Task: estimate the r²SCAN result for tetragonal Li<sub>2</sub>TlInS<sub>4</sub> (space group #82).
Answer: conduction-band effective mass 0.37 m_e